First-principles data

We ran DFT (LDA) on AlB2N3 in Cm (at 4 gigapascals) and found that its volume is 8.2 Å³/atom. We ran SevenNet-0 (machine-learned potential) on PbRuF6 in R-3 and found that its volume is 17.5 Å³/atom.